DFT results

Q: What does rev-vdW-DF2 give for the surface reaction cyclo[CH(SiH3)CHCHCHCH]* → cyclo[CH(SiH2)CHCHCHCH]* + H* over the Si-terminated (210) facet of HfSi (axes b < c < a) (remark: not checked against measurements)?
A: The reaction energy (each species adsorbed separately) is 0.11 eV.

Task: estimate the r2SCAN+rVV10//rev-vdW-DF2 result for the elementary step Al(acac)(CH3)* → Al(acac)* + CH3* on a Ru(10-11) slab (acac: acetylacetonate) (remark: this method puts whole depositions too far uphill).
Answer: reaction energy (each species adsorbed separately) -0.11 eV

Task: estimate the RPBE//rev-vdW-DF2 result for the reaction CH2CCHC* → CHCCHC* + H* on Al/Ru-terminated RuAl(110) (remark: not checked against measurements).
Answer: reaction energy (each species adsorbed separately) -0.22 eV

Task: estimate the r2SCAN on r2SCAN+rVV10 geometries result for the reaction In-O + H2 → In-H + H-O of one molecule with one In-O bond in amorphous In2O3 (at one 2.11 Å bond picked as typical, with the attacked In bonded to 5 O, and the leaving O to 4 In at angles of 99°, 117° and 126° to the bond) (remark: the same calculation in r2SCAN+rVV10 missed its lab check on reaction energies; a learned potential made the glass; other bonds change too; the search is unsure in glasses with a metal; reducing the cations instead may be far more favourable).
Answer: reaction energy (from the free gas and the empty glass, negative if favourable) 1.56 eV

Task: estimate the rev-vdW-DF2 result for the reaction CH3CCH* → CH3CC* + H* on Al-terminated Ni2Al3(10-11) (remark: not checked against measurements).
Answer: reaction energy (each species adsorbed separately) 0.48 eV

Q: What does RPBE//rev-vdW-DF2 give for the reaction Ni(CH2CHCH2)(Cp)* + H* → Ni(CH2CHCH2)* + CpH* on Al-terminated NiAl(100) (remark: this method puts whole depositions too far uphill)?
A: The reaction energy (each species adsorbed separately) is -1.35 eV.

Q: What does rev-vdW-DF2 give for HI* → H* + I* on RhAl(110) (Al/Rh-terminated) with 4.9 I/nm² preadsorbed (in-plane cell area 1.01 nm²) (remark: not checked against measurements; an adsorbed state may be short-lived)?
A: The reaction energy (each species adsorbed separately) is -1.10 eV.

Task: estimate the HSE06-D3(BJ)//r2SCAN+rVV10 result for the etch step (*O)2SiF2 + HCl(g) + NH3(g) → (*O)SiClF2 + *OH + NH3(g) (HCl breaking the Si-O back bond, with NH3 as the proton's relay) on α-quartz SiO2(0001) surface with 9.7 geminal OH groups per nm² (simulation cell of 1.44 nm²) (remark: not checked against measurements).
Answer: reaction energy (from the separated reactants to the separated products) 0.67 eV, reaction energy (from the separated reactants to the separated products, at the best site found) 0.22 eV and reaction energy (from the separated reactants to the adsorbed products, before desorption) 0.14 eV

Q: What does rev-vdW-DF2 give for the SiH2I–I bond-breaking step SiH2I2* → SiH2I* + I* on Si-terminated CoSi2(111) with 1.3 iPr-amd nm⁻² preadsorbed (1.49 nm² cell, iPr-amd: N,N'-diisopropylacetamidinate) (remark: not checked against measurements)?
A: The reaction energy (each species adsorbed separately) is -1.35 eV.

Q: What does r2SCAN+rVV10//rev-vdW-DF2 give for the reaction MoH2Cp2* → MoH2(cyclo[CCHCHCHCH])(Cp)* + H* on Mo/Si-terminated tetragonal MoSi2(110) (remark: this method puts whole depositions too far uphill; an adsorbate's ring lies on the surface, and has nearly left its metal)?
A: The reaction energy (each species adsorbed separately) is -0.79 eV.

Task: estimate the RPBE//r2SCAN+rVV10 result for the reaction Br* + H* → HBr(g) (recombinative desorption) at the two atoms of one dimer (Si-Br and Si-H) on otherwise H-terminated 3C-SiC(001)-(2×1) surface (A = 1.52 nm² per surface cell) (remark: not checked against measurements).
Answer: reaction energy (to the separated products) 3.13 eV

Task: estimate the r2SCAN+rVV10//rev-vdW-DF2 result for the loss of one O atom from adsorbed HCOOH to the Mo(110) surface, leaving CHOH* and O*, at a (CH3)3CN precoverage of 1.7 per nm² (in-plane cell area 1.75 nm²) (remark: not checked against measurements).
Answer: reaction energy (each species adsorbed separately) -1.32 eV

Task: estimate the rev-vdW-DF2 result for the reaction COH* → OH* + C* on Al-terminated D023-ZrAl3(110) (remark: not checked against measurements).
Answer: reaction energy (each species adsorbed separately) -2.01 eV

Q: What does rev-vdW-DF2 give for the CH2CHCHCH + O → CH2CHCCH + OH reaction with all species adsorbed on Rh(100) (remark: not checked against measurements)?
A: The reaction energy (each species adsorbed separately) is -0.37 eV.

Q: What does optB88-vdW//rev-vdW-DF2 give for the CH3CCHC(CH2)O* → CH3CCHCCH2* + O* step on the (101) face of Al/Cu-terminated θ-CuAl2 (remark: not checked against measurements)?
A: The reaction energy (each species adsorbed separately) is -1.04 eV.

Task: estimate the rev-vdW-DF2//r2SCAN+rVV10 result for the reaction W(CO)6 → W(CO)5* + CO* (dissociative adsorption) on Ir(111) surface, no adsorbates or surface termination groups (A = 1.02 nm² per surface cell) (remark: not checked against measurements).
Answer: reaction energy (from the separated reactants to the product, at the best site found) -3.36 eV